Q: What does HSE give for TiZn4Ge2SiN8 [P2, #3]?
A: The calculated E_g is 3.79 eV.

Task: estimate the PBE0 result for MgCa4Li5SiPN8 [Pm, #6].
Answer: calculated E_g 3.96 eV

Task: estimate the HSE result for LiTl5Ag4S10 [I-4].
Answer: calculated E_g 0.73 eV

Q: What does HSE give for Bi2Mg2Ba [I4/mmm, #139]?
A: The calculated E_g is 0.56 eV.

Q: What does HSE give for Bi2PbS4 [P-6, #174]?
A: The calculated E_g is 1.67 eV.

Task: estimate the HSE result for BaNbF6 [R-3m].
Answer: calculated E_g 2.27 eV

Q: What does r²SCAN give for Cd3Ag2Mg3Ca4As8 [P3m1, #156]?
A: The calculated E_g is 0.00 eV.

Q: What does DD-r²SCANH with spin-orbit coupling give for W4Pb3CaO16 [P-4, #81]?
A: The calculated E_g is 4.97 eV.

Q: What does DD-r²SCANH with spin-orbit coupling give for Cd2SF2 [P4_2/nmc, #137]?
A: The calculated E_g is 3.20 eV.

Q: What does r²SCAN+rVV10 give for IrMgAc2 [Fm-3m, #225]?
A: The calculated E_g is 0.00 eV.

When AgGaO2 (β, cristobalite type) is measured, the band gap is 2.18 eV.
Q: What does r²SCAN give for silver gallium oxide (AgGaO2) [P-4m2, #115]?
A: The calculated E_g is 0.62 eV.

Task: estimate the HSE result for WSi2N4 [R3m].
Answer: calculated E_g 2.77 eV

Q: What does r²SCAN give for Al2Zn3Ca [Cmmm, #65]?
A: The calculated E_g is 0.00 eV.

Q: What does HSE give for Hf3TiGe7TcF32 [Cm, #8]?
A: The calculated E_g is 3.52 eV.

Q: What does HSE give for B5C3N4 [R-3m, #166]?
A: The calculated E_g is 1.66 eV.

Q: What does HSE give for Ge3Si3N8 [P-6, #174]?
A: The calculated E_g is 4.86 eV.